ScRh6As4 (P-6m2) / DFT-r2SCAN / lattice constant a: 7.210 Å / lattice constant c: 3.720 Å
Sc3Ir2Ni (P-3m1), Co substituting for Ir (site 2 of 3), 1 in 12 / DFT-r2SCAN / lattice constant a: 4.514 Å / lattice constant c: 11.04 Å / mean distance from the doped site to its 8 nearest neighbours: 2.747 Å / change in volume per atom: -0.508 %
CaZn2GaAl (I-4m2) / DFT-r2SCAN / lattice constant a: 4.081 Å / lattice constant c: 11.27 Å
Hf2Nb2CN2 (Imm2, #44), Nb-site Ta (5-fold site), 25% Ta / DFT-r2SCAN / lattice constant a: 4.475 Å / lattice constant b: 4.478 Å / lattice constant c: 8.961 Å / mean distance from the doped site to its 5 nearest neighbours: 2.205 Å / change in volume per atom: -0.214 %